Calculated properties

r2SCAN predicts that the MoVTa(011) surface in No. 74 has a surface energy of 3.38 J/m2.

r2SCAN predicts that CsH2PO2 in Pnma has a shear modulus of 3 GPa and a Young's modulus of 9 GPa.